Simulation summary

r2SCAN+rVV10 gives C19H17BrO2 (P21, no. 4) a V_zz at the Br nucleus of 73.7 ×10²¹ V/m², a Br quadrupolar asymmetry parameter η_Q of 0.12, a magnitude of the Br quadrupole coupling constant of 550 MHz and a highest Br NQR frequency of 276 MHz.